r2SCAN+rVV10 predicts that a freestanding polar orthorhombic (Pmn2_1) HfO2 (100) slab with 8 cation layers (clean slab, indexed to a 3.4 × 5.1 × 3.8 Å bulk cell) (remark: not checked against measurements) has a layer-averaged bond length for cation layer 1 (layer 1 outermost, both faces averaged) of 2.044 angstrom, a layer-averaged bond length for cation layer 2 (layer 1 outermost, both faces averaged) of 2.130 angstrom, a layer-averaged bond length for cation layer 3 (layer 1 outermost, both faces averaged) of 2.120 angstrom and a layer-averaged bond length for cation layer 4 (layer 1 outermost, both faces averaged) of 2.129 angstrom. r2SCAN+rVV10 predicts that a freestanding (001)-oriented ZrO2 thin film 6 cation layers thick, cut from the ferroelectric orthorhombic Pca2_1 phase (1 by 2 cell, polar axis c, positive face gains 3 F⁻ and negative face has as many O swapped out for F per 53 Å² cell) (remark: not checked against measurements) has a layer-averaged bond length for cation layer 1 (layer 1 at the positive polar face) of 2.088 angstrom, a layer-averaged bond length for cation layer 2 (layer 1 at the positive polar face) of 2.150 angstrom, a layer-averaged bond length for cation layer 3 (layer 1 at the positive polar face) of 2.148 angstrom, a layer-averaged bond length for cation layer 4 (layer 1 at the positive polar face) of 2.148 angstrom, a layer-averaged bond length for cation layer 5 (layer 1 at the positive polar face) of 2.146 angstrom and a layer-averaged bond length for cation layer 6 (layer 1 at the positive polar face) of 2.094 angstrom. r2SCAN+rVV10 gives an unsupported (-101) nanosheet comprising 8 cationic layers of m-Hf0.5Zr0.5O2 (P21/c) (alternating Hf and Zr planes, -3% biaxial strain, clean surfaces) (remark: not checked against measurements) a layer-averaged bond length for cation layer 1 (layer 1 outermost, both faces averaged) of 2.076 angstrom, a layer-averaged bond length for cation layer 2 (layer 1 outermost, both faces averaged) of 2.123 angstrom, a layer-averaged bond length for cation layer 3 (layer 1 outermost, both faces averaged) of 2.122 angstrom and a layer-averaged bond length for cation layer 4 (layer 1 outermost, both faces averaged) of 2.119 angstrom. r2SCAN+rVV10 gives an isolated TiO2(112) slab of 8 cation layers cleaved from bulk anatase (I41/amd) (no adsorbates) (remark: not checked against measurements) a layer-averaged bond length for cation layer 1 (layer 1 outermost, both faces averaged) of 1.855 angstrom, a layer-averaged bond length for cation layer 2 (layer 1 outermost, both faces averaged) of 1.938 angstrom, a layer-averaged bond length for cation layer 3 (layer 1 outermost, both faces averaged) of 1.944 angstrom and a layer-averaged bond length for cation layer 4 (layer 1 outermost, both faces averaged) of 1.944 angstrom.